With PBEsol, we obtain for Pb replacing Ge (site 1 of 3) in Rh5Ge7 (I4mm) (on 1 of 21 sublattice sites) a substitution energy of 1.04 eV.
Calculations on Ti2HgCl4 (C2/m) with BEEF-vdW (remark: doubtful: it relaxed to a cell whose proportions differ from the given one's by over 8%) yield a formation enthalpy of -1.35 eV/atom.
With SevenNet-0 (machine-learned potential), we obtain for Ag5Al7 (Cmmm) a formation enthalpy of -0.06 eV/atom.
With PBEsol, we obtain for Si substituting for C in Nb2GaC MAX phase (P63/mmc) (1 in 8) a N(E) within ~0.4 eV of EF of 0.438 states/eV per atom.